Calculated properties

LAK on r2SCAN geometries gives a Ga atom (bonded to 5 O; 3.41 Å from the defect) at interstitial H (charge -1; as H on metal; nearest metals Zn at 1.6 Å, Ga at 1.8 Å, Ga at 2.4 Å, Ga at 2.8 Å and Ga at 2.9 Å) in amorphous In-Ga-Zn oxide (In:Ga:Zn = 1:4:1) (remark: such values missed their lab check; a learned potential made the glass; usually not the lowest form at this charge; includes a lasting rearrangement of the glass; the sign means little, as η is near 1) a ⁷¹Ga quadrupole coupling constant (C_Q) of 10.3 MHz.
binary-encounter-Bethe (BEB) theory on G0W0 levels//ωB97X-D3(BJ) gives gaseous InH2(OH2) (name: aquadihydridoindium) (remark: not checked against measurements) an incident electron energy at maximum ionization cross section of 72 eV.
HSE06 predicts that the complex formed by a Mg-on-Hf substitution and a S-on-O substitution (MgHf–SO) in baddeleyite-type HfO2 (charge +1, spin 1/2, on the O site with 3 Hf at a mean 2.08 Å, about C1 symmetry, nucleus: O with 1 S at 1.61 Å, 2 Hf at 2.15 to 2.31 Å and 1 Mg at 2.47 Å, 1.61 Å from the atom with the most spin) (remark: this charge is never the stable one) has a ¹⁷O hyperfine coupling (A_xx + A_yy + A_zz)/3 of -11.1 MHz, an axial component of the ¹⁷O hyperfine tensor, (A∥ − A_iso)/2 of -20.4 MHz, a ¹⁷O NQCC of -8.89 MHz, an EFG asymmetry (V_xx − V_yy)/V_zz of 0.48, a Voronoi atomic spin population ρ of 0.112 electrons and a s-orbital spin population in the atom's PAW sphere of 0.002 electrons.
DD-PBE0 on HSE06 geometries gives an Ag-on-Ti substitution (AgTi) in antiferrodistortive SrTiO3 (charge 0, spin 1/2, about C1 symmetry, nucleus: O with 1 Ti at 1.85 Å, 1 Ag at 2.11 Å and 2 Sr at 2.58 to 2.64 Å, 2.11 Å from the atom with the most spin) (remark: this charge is never the stable one; some of the distortion may be the host's own) a ¹⁷O hyperfine coupling (A_xx + A_yy + A_zz)/3 of -78.7 MHz, an axial component of the ¹⁷O hyperfine tensor, (A∥ − A_iso)/2 of -30.2 MHz, a ¹⁷O NQCC of -4.38 MHz and a Voronoi atomic spin population ρ of 0.185 electrons.